Task: estimate the HSE06 ΔSCF on r2SCAN geometries result for the Cl_i–Bi_Si complex in diamond cubic Si (Fd-3m, no. 227) (charge 0, atom: Bi with 9 Si at 2.61 to 3.36 Å and 1 Cl at 2.71 Å, part of the defect) (remark: such values missed their lab check, which had only other elements; one k-point can split like atoms by about 0.3 eV; the frozen core may make Bi's shifts too large).
Answer: Bi 4f binding energy minus that of bismuth substituting for silicon in charge state +1 -0.99 eV